PBEsol run on W2LiNaO4 (space group C2/m, monoclinic), +1.5% uniaxial deformation along [010] finished: volume per atom = 10.0 Å3/atom
PBEsol run on NaSb3O9 (space group P6/mmm, hexagonal) finished: volume per atom = 14.9 Å3/atom
PBE+U run on Ag4Mn3Cr3O12 (space group F222, orthorhombic) finished: volume per atom = 12.1 Å3/atom
EAM (force field) run on Ni8PtFe3 (space group Pmmm, orthorhombic), -1.5% (001) biaxial strain finished: volume per atom = 11.1 Å3/atom